DFT results

Compound & Space group & Method & Mean Bader effective charge QB of Hf [e] & Mean Bader effective charge QB of Pt [e] & Mean Bader effective charge QB of In [e] \\
\hline
Hf3Pt12In & #123 & DFT (r2SCAN) & 2.00 & -0.59 & 1.10 \\